Computed values

Crystal	Space group	Case	Method	Workfunction [eV]
Ti5TaCo4	P4/mmm	(105) surface	r2SCAN	4.19
Cu2Au5 (31-2)	C2/c	-	r2SCAN	5.06
SrIr2In5	Immm	(110) surface	r2SCAN	3.39
NbAg2 (11-22)	P6/mmm	-	r2SCAN	4.28
Sc5Ru4Pb (001)	P4/mmm	-	r2SCAN	4.00
Zr5ZnPb3 (11-22)	P6_3/mcm	-	r2SCAN	3.86
La3Ge2Si2 (40-1)	C2/m	-	r2SCAN	3.32
Ni2RhP (130)	Cmcm	non-spin-polarized	r2SCAN	4.99
Ta2CoB2 (211)	P4/mbm	-	r2SCAN	4.29
NbMn2 Laves phase (10-12)	-	-	r2SCAN	3.91
WMo3	Fm-3m	(311) surface	r2SCAN	3.91
Y3Ag (121)	Pnma	-	r2SCAN	3.28
MnGa4 (121)	Pnnm	-	r2SCAN	4.27
Bi5In2O12 (100)	C2/m	-	r2SCAN+rVV10	5.31
Hf3ZnO (130)	Cmcm	-	r2SCAN	3.94
Hf3Zn5 (111)	Cmcm	-	r2SCAN	4.26